Computed values

Rb2BeO2 in I4/mmm; GW (G0W0@HSE06); theoretical band-gap energy 5.3 eV
δ-Al3Pd2 in P-3m1, #164; EAM (force field); lowest Γ-point phonon frequency excluding acoustic modes (imaginary reported as negative) 72.94 cm-1